Computed values

Calculations on Ag2KVF6 (Fm-3m, no. 225) with RPBE yield a net magnetic moment μ of 0.17 μ_B/atom. Calculations on NiAu (R-3m, no. 166) (-3% (0001) biaxial strain) with DFT (PBE) yield a volume per atom of 14.2 Å³/atom.